DFT results

LiGaCl$_4$ (lithium tetrachlorogallate) in C2/m by LDA (remark: doubtful: it includes the strain energy of another functional's geometry) → formation energy from the elements -1.5 eV per atom
BaSrCuO3 in Imm2 by PBE+rVV10L (remark: doubtful: it includes the strain energy of another functional's geometry) → formation energy from the elements -2.0 eV per atom
TiWSi in P-62m by PBEsol → formation energy from the elements -0.5 eV per atom
8H-zinc sulphide by PET-OMat-S (machine-learned potential) → formation energy from the elements -0.8 eV per atom [lab value: ZnS (zincblende, F-43m): formation enthalpy = -206 kJ/mol (298.15 K)]
BiPTe in P3m1 by optB88-vdW (remark: doubtful: it includes the strain energy of another functional's geometry) → formation energy from the elements 0.1 eV per atom
Hf$_3$Fe$_6$Sn$_2$C (hafnium iron tin carbide) in P-3m1 by PET-OMat-S (machine-learned potential) → formation energy from the elements 0.2 eV per atom
LuInScAlO$_6$ in R3 by MACE-MPA-0 (machine-learned potential) → formation energy from the elements -3.0 eV per atom
Ag$_2$CuSn intermetallic in Pmm2 by PBE → formation energy from the elements 0.1 eV per atom
HfMoN$_2$ (hafnium molybdenum nitride) in P-6m2 by PBEsol → formation energy from the elements -1.0 eV per atom
ScAuH2F2 in R3m by revTPSS (remark: doubtful: it includes the strain energy of another functional's geometry) → formation energy from the elements -1.4 eV per atom
BaSrZr2O6 in Pmm2 by SevenNet-0 (machine-learned potential) → formation energy from the elements -3.2 eV per atom
SrHgBr$_3$ (strontium mercury bromide) in R3c by vdW-DF-C09 → formation energy from the elements -1.7 eV per atom